{"compound": "aqueous [Co(C5H7O2)2(H2O)2]", "system": "octahedral, quartet, ligand bound by 4 carbonyl O; ligand, in any protonation state: acetylacetonate", "method": "ωB97M-V/SMD//B3LYP-D4 with no outer waters", "lowest Wiberg bond order from Co to the ligand's carbonyl O": 0.19, "highest Wiberg bond order from Co to the ligand's carbonyl O": 0.20, "lowest Wiberg bond order from Co to water": 0.12, "highest Wiberg bond order from Co to water": 0.13}